CsAgO (I4/mmm, tetragonal), Pb dopant on an Ag site, 25% Pb by PBE+D3(BJ) → net spin moment of the cell 1 μB, largest spin moment on one atom 0.711 μB
tetragonal Fe2As by MACE-MPA-0 (machine-learned potential) → formation energy -0.05 eV per atom
In3GaP4 (Cm), neutral In-on-Ga antisite, 32-atom cell, from the pure elements by r²SCAN → formation energy 0.13 eV
MnFe2Co (P4mm, tetragonal) by LAK → density of states within about 0.4 eV of the Fermi level 0.520 states/eV per atom, spin polarisation near the Fermi level -51.91 %, largest spin moment on one atom 3.442 μB